With BEEF-vdW, we obtain for In2Se (Pnnm) (remark: doubtful: it includes the strain energy of another functional's geometry) a ΔH_f of -0.22 eV atom⁻¹.
With r2SCAN+rVV10, we obtain for trigonal Sn₃HfS₃Se₅ (P3m1, #156) (-1% equibiaxial strain in (0001)) a V/N of 24.6 Å^3/atom.
With WC, we obtain for rhombohedral KMg₄As₃ (R-3m, #166) (remark: doubtful: it includes the strain energy of another functional's geometry) a ΔH_f of -0.67 eV atom⁻¹.
With HSE06 hybrid DFT, we obtain for YB6 (Pm-3m) (+1% biaxial strain in the (110) plane) an average DOS within approximately ±0.2 eV of the Fermi level of 0.106 states/eV per atom.
Calculations on orthorhombic Pd₂AgCu₃ (Fddd, #70) with MACE-MPA-0 (machine-learned potential) yield a V/N of 14.2 Å^3/atom.
Calculations on trigonal Mo₂WSi₃C₆ (P3m1, #156) with r2SCAN meta-GGA yield a 589 nm reflectivity of 47.73 %, a refractive index at a wavelength of 589 nm of 3.250, a 589 nm extinction coefficient of 2.610, a refractive index at a wavelength of 193 nm of 2.329 and a 193 nm extinction coefficient of 1.685.
With r2SCAN meta-GGA, we obtain for Ti2WMoCo8 (P3m1) (remark: doubtful) an average DOS within approximately ±0.4 eV of the Fermi level of 1.083 states/eV per atom, a near-E_F spin polarization of -32.51 % and a maximum local spin moment of 1.651 Bohr magnetons.
Calculations on Na5InF8 (R-3m) (started as C2/m) with HSE06 hybrid DFT yield a density of 3.005 g/cm³, a mean nearest-neighbour (NN) spacing of 2.138 Å, an a of 6.607 Å, a c lattice constant of 16.74 Å and a minimum pair distance r_min around In sites of 2.092 Å.
With DFT (PBEsol), we obtain for hexagonal CaCo₃CuB (P6/mmm, #191) a total magnetic moment per atom of 0.41 μB per atom.
With HSE06+D3(BJ), we obtain for triclinic C₁₆H₂₂O₈ (P-1, #2) (under an applied pressure of 2 GPa) (remark: doubtful: the cell isn't fully relaxed) an average electron effective mass of 7.58 m_0.
With r2SCAN+SOC, we obtain for IrSb (P63mc) a calculated bandgap energy of 0.00 eV.
With r2SCAN+D3(BJ), we obtain for cubic CO₂ (carbon dioxide) (Pa-3, #205) (remark: doubtful) a harmonic average of the effective mass of holes over crystal directions of 4.487 m_0.